When Ga4SSe5 (C2/m) is calculated with r2SCAN-L (remark: doubtful: it includes the strain energy of another functional's geometry), the E_f is -0.43 eV/atom. We ran PET-OMat-S (machine-learned potential) on Co2AlGe (No. 225) and found that its polycrystalline P-wave velocity is 5.664 km/s, its transverse wave speed c_T in a polycrystalline solid is 2.866 km/s and its θ_D from the mean sound velocity is 419.1 K. When MoWCoNi2Si4 (No. 5) (at 16 GPa) is calculated with BEEF-vdW, the mean atomic volume is 13.2 A^3/atom. When Ca3ZnO (No. 221) is calculated with DFT (LDA), the computed bandgap is 0.00 eV. We ran hybrid DFT (HSE06) on RuSe4 (No. 12) (+3% biaxial strain in the (001) plane) and found that its computed bandgap is 0.00 eV. We ran PET-MAD-S 1.6 (machine-learned potential) on Ti2RuNiBi2 (No. 122) (+0.8% biaxial strain in the (001) plane) and found that its energy difference ΔE with respect to the unstrained lattice is 1.567 meV per atom and its mean biaxial stress (tension positive) is 1.619 GPa. When Ti2Mo2Ru (I4/mmm) is calculated with mBEEF, the mean atomic volume is 15.0 A^3/atom. When In2PbF4 (No. 139) is calculated with hybrid DFT (HSE06), the computed bandgap is 1.76 eV.